First-principles data

According to PBEsol on rescaled r2SCAN geometries, cleavage through a sheet of interstitial H in the (10-10) plane of Si3N4 [P63/m] (β-Si3N4-type structure, 4.53 H per nm² or 1 per primitive cell of the plane, neutral cell, cut between atomic planes 1.24 Å apart, with Si outermost on both sides) (remark: not checked against measurements; may be of another magnetic state; may depend on the slab's thickness) has a change in relaxed cleavage energy per hydrogen atom (energy of segregation from the crystal to the cleaved surface, negative means embrittlement) of -3.29 eV, a relative change in relaxed work of separation with respect to the pure crystal of -51.6 % and a Griffith work of fracture after relaxation (both fracture surfaces together) of 2.23 J/m^2.
According to r2SCAN+rVV10 on r2SCAN geometries, (100) cleavage through a layer of interstitial H in Ga2O3 [C2/m, #12] (β-gallia-type structure, axes b < c < a, β = 104°, 5.64 H per nm² or 1 per primitive cell of the plane, neutral cell, cut between atomic planes 1.83 Å apart, with O outermost on both sides) (remark: not checked against measurements) has a change in relaxed cleavage energy per hydrogen atom (energy of segregation from the crystal to the cleaved surface, negative means embrittlement) of -0.69 eV, a relative change in relaxed work of separation with respect to the pure crystal of -35.2 % and a Griffith work of fracture after relaxation (both fracture surfaces together) of 1.157 J/m^2.
At the HSE06 on r2SCAN geometries level, (01-12) cleavage through a layer of interstitial H in Al2O3 [R-3c, #167] (corundum-type structure, 2.05 H per nm² or 1 per 2 primitive cells of the plane, neutral cell, cut between atomic planes 1.35 Å apart, with O outermost on both sides) (remark: not checked against measurements; may depend on the slab's thickness) shows a change in relaxed cleavage energy per hydrogen atom (energy of segregation from the crystal to the cleaved surface, negative means embrittlement) of -2.19 eV, a relative change in relaxed work of separation with respect to the pure crystal of -19.8 % and a Griffith work of fracture after relaxation (both fracture surfaces together) of 2.92 J/m^2.